Calculated properties

Crystal	Space group	Functional	Remark	Magnetic moment [μB/atom]
K$_{2}$FeIO$_{6}$	Fm-3m	DFT-PBE	-	0.00
SrCaSeS	P4mm	vdW-DF-cx	-	0.00
Mg$_{2}$OsH$_{4}$	Cmcm	r2SCAN+rVV10	-	0.00
La$_{2}$Ni$_{3}$Si$_{5}$	Ibam	DFT-r2SCAN	-	0.00
K3SbO4	Pmn21	DFT-r2SCAN	-	0.00
CrVO4-type FeVO$_{4}$	-	DFT-r2SCAN	-	0.00
Sc(SO$_{4}$)Br	Pnma	r2SCAN+rVV10	-	0.00
Na2CrMoO4	P2/m	r2SCAN+U	-	0.00
RuCrO4	#109	DFT-r2SCAN	-	0.37
wurtzite LiCl	-	DFT-r2SCAN	-	0.00
Lu$_{10}$Mn$_{12}$CuC$_{18}$	R3m	DFT-r2SCAN	the magnetic order is undecided	0.02
CuTaNbSe4	P2/m	r2SCAN+rVV10	-	0.00
Gd$_{2}$SnBr$_{2}$	P-3m1	r2SCAN+rVV10	-	0.00
NaTiCl4	Fmmm	DFT-r2SCAN	-	0.00
Tl$_{2}$TeS$_{2}$	Cmc2$_{1}$	HSEsol	-	0.00
Cs$_{2}$Li$_{2}$TiO$_{4}$	P-1	DFT-r2SCAN	-	0.00